DFT results

Task: estimate the r2SCAN+rVV10 result for inverse perovskite La3SnN.
Answer: DOS(E_F) 0.62 per eV per atom

Q: What does r2SCAN give for monoclinic Sc4Zr2C3S3 (#15)?
A: The DOS(E_F) is 0.29 per eV per atom.

Q: What does r2SCAN give for monoclinic Ag5F8 (#12)?
A: The DOS(E_F) is 0.23 per eV per atom.

Task: estimate the r2SCAN result for cubic AuSb2 (#205).
Answer: DOS(E_F) 0.42 per eV per atom

Q: What does r2SCAN give for rhombohedral La2Rh3As (#166)?
A: The DOS(E_F) is 0.65 per eV per atom.

Q: What does r2SCAN give for orthorhombic Nb3B3C (#63)?
A: The DOS(E_F) is 0.22 per eV per atom.

Task: estimate the r2SCAN result for orthorhombic Y2CoRuGa (#44).
Answer: DOS(E_F) 0.64 per eV per atom

Task: estimate the r2SCAN result for orthorhombic Zr3RhGa3 (#63).
Answer: DOS(E_F) 0.77 per eV per atom

Task: estimate the r2SCAN result for monoclinic Co2Ni8Ge (#12).
Answer: DOS(E_F) 0.93 per eV per atom

Task: estimate the r2SCAN result for SrMoMnP2 (I-4m2).
Answer: DOS(E_F) 0.49 per eV per atom

Q: What does r2SCAN give for HoTiGe (P4/nmm)?
A: The DOS(E_F) is 0.38 per eV per atom.

Q: What does r2SCAN give for tetragonal YMg4Rh5 (#123)?
A: The DOS(E_F) is 0.43 per eV per atom.

Q: What does r2SCAN give for Sc6NS5 (C2/m)?
A: The DOS(E_F) is 0.45 per eV per atom.

Q: What does r2SCAN give for orthorhombic Bi2InS4 (#55)?
A: The DOS(E_F) is 0.42 per eV per atom.

Q: What does r2SCAN+rVV10 give for Pt2PoSe3 (C2/m)?
A: The DOS(E_F) is 0.10 per eV per atom.

Task: estimate the r2SCAN result for orthorhombic BaAg2In10 (#69).
Answer: DOS(E_F) 0.38 per eV per atom

Q: What does r2SCAN give for tetragonal BaPt2Ge2 (#139)?
A: The DOS(E_F) is 0.44 per eV per atom.

Q: What does r2SCAN+rVV10 give for rhombohedral Ca2IrB (#160)?
A: The DOS(E_F) is 0.55 per eV per atom.

Task: estimate the r2SCAN+rVV10 result for monoclinic Ni2PtTe6 (#12).
Answer: DOS(E_F) 0.47 per eV per atom

Q: What does r2SCAN give for orthorhombic LaRhSn2 (#63)?
A: The DOS(E_F) is 0.35 per eV per atom.

Q: What does r2SCAN give for tetragonal Cu2PdGe (#119)?
A: The DOS(E_F) is 0.40 per eV per atom.

Q: What does r2SCAN give for monoclinic La4Ni2N (#12)?
A: The DOS(E_F) is 0.83 per eV per atom.

Q: What does r2SCAN give for orthorhombic LaBi2RuO8 (#65)?
A: The DOS(E_F) is 0.27 per eV per atom.

Q: What does r2SCAN give for orthorhombic BaSrCuGe3 (#69)?
A: The DOS(E_F) is 0.18 per eV per atom.